Crystal	Symmetry	Case	Method	Remark	Result
gas-phase silylation Pt(MeCp)(CH3)3 + Si2H6 → Pt(MeCp)(SiH3)(CH3)2 + SiH3CH3	-	-	ωB97X-D3(BJ)	-	activation entropy ΔS‡ at 298 K and 1 bar for the singlet pathway from isolated reactants -218.7 J/(mol K); change in zero-point energy on going from the free reactants to the singlet transition state 12.5 kJ mol⁻¹
the gas-phase reaction GaCl3(C2H4) → GaCl3 + C2H4	-	-	PBE0-D3(BJ)	-	Ga-C bond distance to the departing ligand in the reactant complex 2.570 Å; summed Wiberg-Mayer bond order to the departing ligand 0.31; Σq_Bader over the atoms of the leaving ligand, reactant state 0.13 e; unrelaxed electronic dissociation energy 74 kJ mol⁻¹
amorphous InGaZnO4 (cooled at 270 K/ps)	-	Ga atom (bonded to 5 O; to 4 O without the defect; 3.85 Å from the defect) at an O vacancy holding one H (charge -1; as H on metal; the missing O was bonded to 1 In, 1 Ga and 1 Zn; nearest metals Zn at 1.6 Å, In at 2.0 Å, Ga at 2.5 Å, Zn at 3.1 Å and Zn at 3.5 Å)	LAK on r²SCAN geometries	such values missed their lab check; a learned potential made the glass; it may ionize in a larger cell; metals trap two of the electrons, and in HSE06 such forms are almost never as stable as charge +1; includes a lasting rearrangement of the glass; the sign means little, as η is near 1	⁷¹Ga quadrupolar coupling constant C_Q -16.7 MHz
hydroxylated monoclinic ZrO2(-111), with 4.5 bridging OH per nm²	-	reaction O-H* + SiH2(NEt2)2 → O-SiH2(NEt2)* + HNEt2 (first ligand exchange), 1.33 nm² cell	RPBE//r²SCAN+rVV10	not checked against measurements	E_ads before reaction (negative = bound) 0.79 eV; overall reaction energy, from separated reactants to separated products 0.48 eV; energy of the separated products relative to the separated reactants, at the best site found -0.33 eV
m-phase HfO2(001) on an amorphous SiO2 layer	-	mean line of the regular O atoms inside the monoclinic HfO2 in a stack	HSE06 ΔSCF	one small model of the interface	core-level O 1s binding energy (from the valence band maximum of monoclinic HfO2, calibrated to one measured line) 527.41 eV
surface reaction MoF6_ads → MoF5_ads + F_ads on single-crystal Mo(110)	-	-	harmonic transition-state theory on optB88-vdW//rev-vdW-DF2	the same calculation in rev-vdW-DF2 missed its lab check on barriers; the saddle is mainly another motion than the bond's breaking	log10(k_rev/s⁻¹) at 300 °C, per site at unit coverages -7.3; reactive sticking coefficient at 300 °C (log10) 0.0
second transition state in the aqueous cleavage of the Si-C bond of Si(OH)F2-CH2SiH3 (a cluster model of SiC or SiCO) by F⁻	-	3 further explicit waters, etchant at 1 mol/L, associative path; at this point: Si-O forms, Si-C breaks and H transfer	ωB97M-V/SMD//B3LYP-D4	-	Si–C(leaving group) Wiberg bond index 0.32; IAO partial charge of the central Si 1.94 e; IAO atomic charge on the departing C atom -1.10 e; Wiberg bond index of the forming Si–O bond 0.42
fluorinated wurtzite ZnO (10-10) surface with an F coverage of 11.9 nm⁻²	-	reaction Zn* + F* + Hdmae(g) → Zn(dmae)* + HF(g) (dmae = 2-dimethylaminoethoxide) at a top Zn atom (originally bonded to 4 F and 1 O), A = 1.34 nm² per surface cell	rev-vdW-DF2//r²SCAN+rVV10	not checked against measurements; the surface is metastable, as it has a lower form	ΔE_rxn for the ligand-uptake step -1.00 eV
Ru	P63/mmc, hexagonal	uniaxial deformation normal to the (11-20) planes, Poisson effect suppressed	DFT-r2SCAN	not checked against measurements; approximate; only a few wavevectors were tested	critical true stress σc (phonon instability occurs first) 40.7 GPa; relative elongation ΔL/L0 at the first loss of stability 11.9 %
gas-phase dissociative electron attachment e⁻ + SiH2(PMe3) → SiH(PMe3) + H⁻	-	-	r²SCAN-D4//ωB97X-D3(BJ)	not checked against measurements	0 K thermochemical limit for the reaction 2.41 eV
P-doped Si3Ge (P-4m2, 2.08% of Si sites substituted, 7.5×10²⁰ cm⁻³)	-	ordered alloy, periodic array of neutral dopants, site beside 4 Si, at the undoped r2SCAN lattice, site symmetry -42m, no spin-orbit coupling	DFT-r2SCAN	not checked against measurements; another form is close in energy, and other methods may prefer it	energy of the conduction valley at 0.33 of the way from Γ to Z relative to the band edge (undoped host) 0.189 eV; change on doping in the energy of the conduction valley at 0.33 of the way from Γ to Z relative to the band edge -0.032 eV
bare r-TiO2(110) (rutile phase)	-	surface Ti atom (bonded to 5 O, and to Cl of the adsorbate; 1.4 Å below the adsorbate-free surface's top heavy atom; one of 3 alike) beside the adsorbed product of the step HfCl4 → HfCl3* + Cl*, surface coverage 0.87 nm⁻²	PBEsol ΔSCF on r²SCAN+rVV10 geometries	its lab check passed, but had no case like this; its calibration, in a metal, may not carry over; the product may have lower forms; less sure, as electrons probably drifted into a level that the hole pulls down; less sure for a transition metal in a compound	Ti 2p3/2 BE (vs. E_vac of the adsorbate-free surface, one-point calibration to experiment) 463.41 eV
single Au atom on freestanding monolayer h-BN with one B vacancy	-	-	rev-vdW-DF2 on r²SCAN+rVV10 geometries	not checked against measurements; assumes that the spin changes freely; leaving the opening costs more	penetration barrier through the sheet from the landing site 0.75 eV
indium phosphide (InP)	-	As substituting for In (As_In)	r²SCAN+rVV10 with HSE06 band edges	-	zero-phonon line (ZPL) for hole capture at q = 0 0.85 eV; relaxation energy for hole capture in charge state 0 0.20 eV; average phonon energy for hole capture in charge state 0 28 meV; S (Huang–Rhys, lower bound) for h⁺ capture at q = 0 6.9; crossing-point barrier for nonradiative multiphonon hole capture by the center in charge state 0 0.54 eV; PL FWHM (300 K, hole capture, initial charge 0) 0.25 eV
P2O5-SiO2 glass with an atomic ratio Si:P of 8:1 (model composition Si32P4O74)	-	reaction P=O + HF → P(F)-OH of one molecule with one P=O bond, at one 1.45 Å bond picked for a low product, with the attacked P bonded to 4 O, and the double bond's O to 1 P	transition-state theory on r²SCAN+rVV10	not checked against measurements; the glass is a bond-switching model; no tunnelling or back reaction	log10(A/s⁻¹) at 25 °C (ZPE term included in A) 12.9; lg k at 400 °C (rate constant k in s⁻¹, reactant molecule already beside the bond) 5.0; decadic logarithm of the rate in s⁻¹, normalised per bond, with the dissolved molecules in equilibrium with 1 bar of gas at 400 °C 3.2; log10(A/s⁻¹) at 400 °C (ZPE term included in A) 12.6; lg k at 900 °C (rate constant k in s⁻¹, reactant molecule already beside the bond) 8.1; decadic logarithm of the rate in s⁻¹, normalised per bond, with the dissolved molecules in equilibrium with 1 bar of gas at 900 °C 4.2
H2S on GaN(0001) covered by Cl at three-quarters of a monolayer, counted per top Ga atom	-	not dissociated, surface concentration 0.95E14 cm-2	r²SCAN+rVV10	the slab has an unscreened polarization field; a bond of the surface opens	d_min(S_ads-Ga_surf) 2.37 Å; shortest H···Cl hydrogen-bond distance (adsorbate S-H donor) 2.06 Å; largest change in d(S–H) from the free to the adsorbed molecule 0.031 Å
polar orthorhombic (Pca21) HfO2 with C on 6.25% of the cation sites	-	stress-free, one quasi-random Hf30C2O64 cell	DFT-HSE06	not checked against measurements	Hill bulk modulus, BH 198 GPa; Hill-averaged shear modulus 101 GPa
rutile modification of TiO2	-	(110) film strained 25% of the way to the lattice of WO2, space group Imma, the ideal rutile cell's axes a ≤ b	PBEsol on r²SCAN+rVV10 geometries	not checked against measurements	avg. Ti Born effective charge (BEC, aa component) 6.01 e; average Born effective charge of Ti along the b axis 6.01 e; mean titanium Born dynamical charge along c 7.60 e; avg. O Born effective charge (BEC, aa component) -3.00 e; average Born effective charge of O along the b axis -3.00 e; mean oxygen Born dynamical charge along c -3.80 e
clean (100) surface of tungsten	-	one impact of a neutral 25 eV He atom, normal incidence, impact parameters 1.18 Å to top-layer W and 1.37 Å to W at depth 1.5 Å, slab at 0 K, depth measured from the topmost host atom, positive inward	r²SCAN molecular dynamics	one trajectory, not a mean	change in potential energy ΔU at t = 53.3 fs 1.78 eV; change in potential energy ΔU at t = 94 fs 2.11 eV; change in potential energy ΔU at t = 136 fs 2.18 eV
amorphous SiO2 with 4.1 OH per nm²	-	band of the rock of CH3 bonded to C (mixed with the C-C stretch of CH2 bonded to C and Si; the lower in wavenumber of 2 such; one mode per cell) at the reacting site after the step O-H* + Si(nPr)Cl3 → O-Si(nPr)Cl2* + HCl, 1.5 nm² cell	rev-vdW-DF2	such values missed their lab check in r2SCAN+rVV10; one small patch, and a learned potential made the glass; the product may have lower forms	harmonic frequency ω 885 cm-1
free-standing (100) slab of tetragonal (P42/nmc) Hf0.5Zr0.5O2 with 8 cation layers	-	clean slab, Hf and Zr on alternating planes, indexed to a 3.6 × 3.6 × 5.2 Å bulk cell	r²SCAN+rVV10	not checked against measurements; the film left that phase as it relaxed, and what it became depends on the search	cation layer 1–2 spacing (surface layer = 1, avg. of both sides) 1.165 Å; cation layer 2–3 spacing (surface layer = 1, avg. of both sides) 2.471 Å; cation layer 3–4 spacing (surface layer = 1, avg. of both sides) 1.317 Å; cation layer 4–5 spacing (surface layer = 1, avg. of both sides) 2.363 Å
aqueous-phase oxidation of Ge(SiH3)3-SiH3 (a cluster representing SiGe) at the Ge-Si bond by the HO2⁻ ion	-	3 extra explicit H2O, [etchant] = 1 M, multistep oxidation pathway	ωB97M-V/SMD//B3LYP-D4	this method missed its lab check; no saddle was found, so a constrained structure stands in for it	TS2 electronic energy (Ge-Si bond breaks, vs. free reactants) -52.6 kJ mol⁻¹
interstitial H at the coincidence interface of B20 CoSi(001) with Ta-terminated WC-type TaN(0001)	-	most stable interstitial site, one solute atom per 1.54 nm², matched at 8:21 surface cells, rotated by 0°, TaN strained by -0.5% and -1.5%	DFT-r2SCAN	not checked against measurements; an idealized interface, with no sites tried inside the TaN; the host has moments that may be an artifact; the interface was relaxed in a higher electronic state	solute segregation energy from a bulk interstitial position in CoSi (negative for binding) -0.92 eV
CHOH* decomposition to CH* + OH* on an Si-terminated PtSi(011) slab with axes labelled so that b < a < c	-	-	harmonic transition-state theory on RPBE//rev-vdW-DF2	-	log₁₀ of the forward rate constant kf (s⁻¹) at 200 °C 3.2; log₁₀ of the forward rate constant kf (s⁻¹) at 300 °C 4.8; log₁₀ of the forward rate constant kf (s⁻¹) at 400 °C 5.9
a shorted capacitor of polar (Pca21) Hf0.5Zr0.5O2 (001) between Mo(110) electrodes	-	8 cation planes thick, ordered alloy, bcc Mo strained to fit the film, abrupt single-domain model, polarization counted from cubic fluorite, with 1 O added for each outermost cation at its top interface, polarized away from the top interface, at the interface that the polarization points away from	r²SCAN+rVV10	not checked against measurements	areal density of Zr(film)–Mo(electrode) contacts 8.8 per nm²; minimum distance between Zr in the film and Mo in the electrode 3.11 Å; mean contact distance between the film's zirconium and the electrode's molybdenum atoms 3.53 Å
amorphous multicomponent oxide with In, Ga and Zn cations in a mole ratio of 4:2:3	-	Ga atom (bonded to 5 O; to 4 O without the defect; 3.45 Å from the defect) at an O vacancy holding one H (charge +1; as H on metal; the missing O was bonded to 2 In and 1 Zn; nearest metals In at 2.0 Å, Zn at 2.1 Å, In at 2.1 Å, Ga at 3.5 Å and In at 3.5 Å)	DFT-r2SCAN	not checked against measurements; a learned potential made the glass; without the cell's charged background, about 0.2 eV higher per unit of positive charge; with the core hole its sign may differ	Ga 1s BE shift (initial state only) vs. mean Ga BE of the defect-free film 0.03 eV; change in the atom's initial-state Ga 1s binding energy on introducing the defect 0.00 eV
hexagonal La2O3	P-3m1	N on O's site next to a vacancy of La, charge +1, spin 1/2, on the O site with 4 La at a mean 2.39 Å, about C1 symmetry, nucleus: La with 7 O at 2.30 to 2.78 Å, 3.73 Å from the atom with the most spin	PBEsol on HSE06 geometries	the isotropic part lacks core polarization	¹³⁹La isotropic hyperfine coupling constant 23.0 MHz; anisotropic ¹³⁹La hyperfine coupling constant b (A∥ = a + 2b) 2.99 MHz
wurtzite-phase Zn0.67Mg0.33O (0001) layer between two grounded N-terminated TaN (111) contacts	-	thickness = 8 cation planes, lower-concentration cation in ordered zigzag chains, misfit strain applied to the rock-salt TaN electrodes, abrupt interfaces and a single domain assumed	RPBE on r²SCAN+rVV10 geometries	the same calculation in HSE06 missed its lab check; an electrode reconstructed; sensitive to the k-mesh; carriers spilled into the film in r2SCAN+rVV10, so barriers and fields reflect a pinned band edge, not the interface	n-type SBH (polarization away from the interface) -0.62 eV; conduction-band offset from the electrode Fermi level (P toward the interface) -0.09 eV; Schottky barrier for holes ΦBp (P away from the contact) 2.45 eV; hole Schottky barrier height with polarization pointing toward the interface 1.92 eV
4H-SiC	-	Se substituting for C (Se_C), 4H polytype, C(h) site, q = 0, defect concentration 1×10²⁰ cm⁻³	PBEsol (partly with r²SCAN force constants) + T-matrix and Boltzmann transport	the same calculation in r2SCAN missed its lab check; from a small supercell, whose images affect the defect strongly	⟨τph-def⁻¹⟩ at 2 THz (IFC perturbation only) 0.19 ns⁻¹; ⟨τph-def⁻¹⟩ at 3 THz (IFC perturbation only) 1.1 ns⁻¹; ⟨τph-def⁻¹⟩ at 4 THz (IFC perturbation only) 4.8 ns⁻¹; ⟨τph-def⁻¹⟩ at 6 THz (IFC perturbation only) 87 ns⁻¹; ⟨τph-def⁻¹⟩ at 8 THz (IFC perturbation only) 120 ns⁻¹; ⟨τph-def⁻¹⟩ at 12 THz (IFC perturbation only) 92 ns⁻¹
[Cu(CN)3]²⁻ dianion in the aqueous phase	-	trigonal planar, singlet, ligand bound by 3 C; ligand, in any protonation state: cyanide	B3LYP-D4/C-PCM with 12 explicit outer waters	-	average Cu–C bond distance to the ligand 1.962 Å; hydrogen-bond number NHB (donor: solute, acceptor: outer waters) 0.00; number of H-bonds accepted by the solute from the outer waters 7
a rearranged form of amorphous Si3N4 with NH2 and NH, after replacing 1.7 NH2 per nm² by Cl	-	1.16 nm² cell	HSE06//r²SCAN+rVV10	one patch of a glass that a learned potential made	vacuum level shift relative to the unmodified surface, referenced to the electrostatic potential deep in the slab 0.56 eV
pseudomorphic Os on Pd(100)	-	1 monolayer	r²SCAN+rVV10	the slab's magnetism may be an artefact	work function, φ 5.68 eV; minimum interatomic distance between the first monolayer and substrate Pd 2.65 Å; q_Bader per atom (first layer) 0.08 e; abs(ms) per atom in the topmost layer, Hirshfeld partitioning 0.64 Bohr magnetons; top-layer d-band center, εd − EF -1.48 eV